DFT results

With r2SCAN on rescaled PBEsol geometries, we obtain for an unsupported 1.84-nm-thick nanosheet with (100) faces, made of cobalt aluminide in Pm-3m (13 atomic planes, top and bottom surfaces terminated by aluminum) (remark: this method missed its lab check on elements' work functions) a workfunction ϕ of 3.73 eV.
Calculations on CHC-covered Si-terminated IrSi(011) (cell axes b < a < c) (cell cross-section 1.57 nm^2) with rev-vdW-DF2 (remark: lies above a mixture of thinner and denser layers in rev-vdW-DF2) yield a WF at 8.9 per nm² of 3.74 eV and a mean Bader charge per adsorbate at 8.9 per nm² of -0.57 e.
Calculations on atomic aluminum adsorbed as a layer on Ir(111) (cell cross-section 1.03 nm^2) with rev-vdW-DF2 yield a WF at 1.0 per nm² of 5.18 eV, a mean Bader charge per adsorbate at 1.0 per nm² of 1.35 e, a WF at 3.9 per nm² of 4.85 eV, a mean Bader charge per adsorbate at 3.9 per nm² of 1.16 e, a WF at 5.8 per nm² of 4.51 eV and a mean Bader charge per adsorbate at 5.8 per nm² of 1.17 e.
With rev-vdW-DF2, we obtain for an acetylacetonate (acac) adlayer on Ni/Si-terminated NiSi(111) (1.16 nm² cell, acac: acetylacetonate) (remark: the surface itself rearranges; a forced packing, past saturation) a WF at 5.2 per nm² of 4.36 eV and a mean Bader charge per adsorbate at 5.2 per nm² of -1.46 e.
Calculations on an unsupported 0.95-nm-thick nanosheet with (100) faces, made of molybdenum in Im-3m (6 ML thick) with RPBE on rescaled r2SCAN geometries (remark: this method missed its lab check on elements' work functions) yield a workfunction ϕ of 3.63 eV.
Calculations on an adsorbed layer of bromine atoms on the mixed Mo–N termination of beta-Mo2N(001) (cell cross-section 1.08 nm^2) with rev-vdW-DF2 yield a WF at 5.6 per nm² of 4.71 eV, a mean Bader charge per adsorbate at 5.6 per nm² of -0.49 e, a WF at 6.5 per nm² of 5.04 eV, a mean Bader charge per adsorbate at 6.5 per nm² of -0.46 e, a WF at 7.4 per nm² of 5.20 eV and a mean Bader charge per adsorbate at 7.4 per nm² of -0.44 e.
With PBEsol on rescaled r2SCAN geometries, we obtain for a suspended 0.45 nm diameter [001]-oriented nanowire of titanium aluminide in P4/mmm (indices of the four-atom cell, 4 atoms per repeat, as Al2Ti2) (remark: this method missed its lab check on elements' work functions) a workfunction ϕ of 3.43 eV.
Calculations on single Ir atom on freestanding 1H-phase NbS2 monolayer with two S vacancies on opposite faces at nearest sites (as adsorbed, periodic sheet model with 46 atoms) with rev-vdW-DF2 yield an electron work function at the surface on the atom's side of 6.00 eV.
With r2SCAN+rVV10, we obtain for an inhibitor layer of dichlorodimethylsilane (bound by SiMe2Cl2 → SiC2H5Cl2* + ½ H2) on clean (0001) surface of ruthenium (A = 1.57 nm², θ = 0.6 molecules nm⁻²) a vacuum level relative to the Fermi level, E_vac − EF of 4.28 eV.
Calculations on a layer of C adatoms on the Si-terminated TiSi(210) surface (b < c < a setting) (cell cross-section 0.97 nm^2) with rev-vdW-DF2 (remark: the surface itself rearranges; at best metastable in rev-vdW-DF2) yield a WF at 10.3 per nm² of 4.94 eV and a mean Bader charge per adsorbate at 10.3 per nm² of -2.05 e.
Calculations on SiH adsorbed on Si-terminated tetragonal WSi2(112) (cell cross-section 1.24 nm^2) with rev-vdW-DF2 (remark: the surface itself rearranges) yield a WF at 2.4 per nm² of 4.43 eV, a mean Bader charge per adsorbate at 2.4 per nm² of 0.05 e, a WF at 4.8 per nm² of 4.46 eV, a mean Bader charge per adsorbate at 4.8 per nm² of 0.03 e, a WF at 10.5 per nm² of 4.44 eV and a mean Bader charge per adsorbate at 10.5 per nm² of -0.01 e.
With rev-vdW-DF2, we obtain for one Ga atom on free-standing monolayer 1H-TaS2 with two S vacancies, one in each face and as close as they can be (where it lands, in a periodic sheet of 46 atoms) an electron work function at the surface on the atom's side of 5.69 eV.
With r2SCAN+rVV10, we obtain for initially bare NiAl(110), after adsorbing 1.1 N per nm² (0.92 nm² cell) (remark: this method missed its lab check on level shifts) an electronic work function of 4.77 eV and a ΔΦ relative to the unmodified surface of -0.11 eV.
Calculations on a free-standing 1.1 nm thick (111) film of Rh in Fm-3m (5 atomic layers, with 8 Cl atoms/nm² adsorbed in an ordered layer on the top face) with PBEsol on rescaled r2SCAN geometries (remark: this method missed its lab check on elements' work functions) yield a WF (avg. of top and bottom faces) of 5.11 eV.
With r2SCAN+rVV10, we obtain for pseudomorphic Pt on V(100) (1 monolayer) (remark: the slab's magnetism may be an artefact) an electronic work function (EWF) of 4.98 eV, a nearest-neighbour distance between first-layer atoms and substrate V atoms of 2.55 Å, a Bader atomic charge averaged over the first layer of -0.84 e, a surface-layer spin moment per atom, magnitude, from Hirshfeld analysis of 0.00 Bohr magnetons and a d-band center of the top layer relative to the Fermi level of -3.03 eV.
Calculations on a ruthenium film strained to the in-plane lattice constant of monolayer MoS2 (film thickness 1 ML) with r2SCAN+rVV10 yield an electronic work function (EWF) of 4.87 eV, a nearest-neighbour distance between first-layer atoms and substrate S atoms of 2.28 Å, a Bader atomic charge averaged over the first layer of 0.23 e, a surface-layer spin moment per atom, magnitude, from Hirshfeld analysis of 1.25 Bohr magnetons and a d-band center of the top layer relative to the Fermi level of -1.40 eV.
Calculations on an unsupported 1.24-nm-thick nanosheet with (111) faces, made of nickel disilicide in Fm-3m (atomic layers: 12, termination: Si on Ni (both surfaces), as-cut outer layer spacing: 0.78 Å) with r2SCAN (remark: this method missed its lab check on elements' work functions) yield a workfunction ϕ of 4.64 eV.
With rev-vdW-DF2, we obtain for atomic Al adsorbed on Al/Rh-terminated RhAl(110) (cell cross-section 1.01 nm^2) a WF at 1.0 per nm² of 4.64 eV, a mean Bader charge per adsorbate at 1.0 per nm² of 1.00 e, a WF at 4.0 per nm² of 4.10 eV, a mean Bader charge per adsorbate at 4.0 per nm² of 0.92 e, a WF at 11.9 per nm² of 4.58 eV and a mean Bader charge per adsorbate at 11.9 per nm² of 0.39 e.
Calculations on a coherent epitaxial Zn film on Ta(110) (film thickness 1 ML) with r2SCAN+rVV10 yield an electronic work function (EWF) of 4.51 eV, a nearest-neighbour distance between first-layer atoms and substrate Ta atoms of 2.70 Å, a Bader atomic charge averaged over the first layer of -0.23 e and a surface-layer spin moment per atom, magnitude, from Hirshfeld analysis of 0.00 Bohr magnetons.
Calculations on pseudomorphic Mo on Nb(100) (3 monolayers) with r2SCAN+rVV10 yield an electronic work function (EWF) of 3.83 eV, a nearest-neighbour distance between first-layer atoms and substrate Nb atoms of 2.78 Å, a Bader atomic charge averaged over the first layer of -0.27 e, a surface-layer spin moment per atom, magnitude, from Hirshfeld analysis of 1.05 Bohr magnetons and a d-band center of the top layer relative to the Fermi level of -0.03 eV.
Calculations on Cl overlayer of adatoms on Al-terminated RuAl(100) (cell cross-section 1.07 nm^2) with rev-vdW-DF2 (remark: at best metastable in rev-vdW-DF2; a forced packing, past saturation; lies above a mixture of thinner and denser layers in rev-vdW-DF2) yield a WF at 13.0 per nm² of 6.12 eV and a mean Bader charge per adsorbate at 13.0 per nm² of -0.77 e.
With rev-vdW-DF2, we obtain for an adlayer of CH3C on Si-terminated CoSi2(111) (1.12 nm² cell) a WF at 0.9 per nm² of 4.61 eV and a mean Bader charge per adsorbate at 0.9 per nm² of -0.77 e.
Calculations on an unsupported 0.31-nm-thick nanosheet with (010) faces, made of rhodium silicide in Pnma (2 ML thick) with r2SCAN (remark: this method missed its lab check on elements' work functions) yield a workfunction ϕ of 4.93 eV.
With r2SCAN+rVV10, we obtain for a coherent epitaxial Zn film on Ir(111) (2 ML film) an electronic work function (EWF) of 4.55 eV, a nearest-neighbour distance between first-layer atoms and substrate Ir atoms of 2.64 Å, a Bader atomic charge averaged over the first layer of 0.22 e and a surface-layer spin moment per atom, magnitude, from Hirshfeld analysis of 0.00 Bohr magnetons.
Calculations on initially bare Al(111), after adsorbing 10.9 O per nm² (0.83 nm² cell) with r2SCAN+rVV10 (remark: this method missed its lab check on level shifts) yield an electronic work function of 4.54 eV and a ΔΦ relative to the unmodified surface of 0.35 eV.
With rev-vdW-DF2, we obtain for the C(ads) layer on the Mo/Si-terminated (110) facet of tetragonal MoSi2 (cell cross-section 1.25 nm^2) (remark: the surface itself rearranges; may be far too high, as forms that rebuild the surface were set aside) a WF at 8.8 per nm² of 5.12 eV and a mean Bader charge per adsorbate at 8.8 per nm² of -2.03 e.
With rev-vdW-DF2, we obtain for an adlayer of Cp on Ru/Si-terminated CsCl-type RuSi(110) (cell cross-section 1.7 nm^2) a WF at 2.4 per nm² of 3.78 eV, a mean Bader charge per adsorbate at 2.4 per nm² of -0.81 e, a WF at 2.9 per nm² of 3.94 eV, a mean Bader charge per adsorbate at 2.9 per nm² of -0.72 e, a WF at 3.5 per nm² of 4.00 eV and a mean Bader charge per adsorbate at 3.5 per nm² of -0.66 e.
With r2SCAN+rVV10, we obtain for Cu grown pseudomorphically on clean WC(0001) with W termination (2 ML film) an electronic work function (EWF) of 3.90 eV, a nearest-neighbour distance between first-layer atoms and substrate W atoms of 2.65 Å, a Bader atomic charge averaged over the first layer of -0.19 e, a surface-layer spin moment per atom, magnitude, from Hirshfeld analysis of 0.00 Bohr magnetons and a d-band center of the top layer relative to the Fermi level of -2.38 eV.
Calculations on an unsupported 0.84-nm-thick nanosheet with (10-10) faces, made of molybdenum phosphide in P-6m2 (asymmetric slab of 6 atomic layers, ordered F adlayer (9.7 atoms/nm²) on the P-terminated top surface) with r2SCAN (remark: this method missed its lab check on elements' work functions) yield a WF (avg. of top and bottom faces) of 5.03 eV.
With r2SCAN, we obtain for a free-standing 1.18 nm thick (111) film of Al3Sc in Pm-3m (5 atomic layers, with 3.5 F atoms/nm² adsorbed in an ordered layer on the top face) (remark: this method missed its lab check on elements' work functions) a WF (avg. of top and bottom faces) of 4.34 eV.
With r2SCAN, we obtain for a suspended 0.73 nm diameter [10-10]-oriented nanowire of tantalum nitride in P-6m2 (20-atom Ta10N10 repeat unit) (remark: this method missed its lab check on elements' work functions; magnetic here, unlike the bulk, perhaps spuriously; counted from a Fermi level inside its gap) a workfunction ϕ of 4.06 eV.
With r2SCAN+rVV10, we obtain for pseudomorphic Nb on Mg(0001) (1 monolayer) an electronic work function (EWF) of 4.39 eV, a nearest-neighbour distance between first-layer atoms and substrate Mg atoms of 3.00 Å, a surface-layer spin moment per atom, magnitude, from Hirshfeld analysis of 1.56 Bohr magnetons and a d-band center of the top layer relative to the Fermi level of 0.54 eV.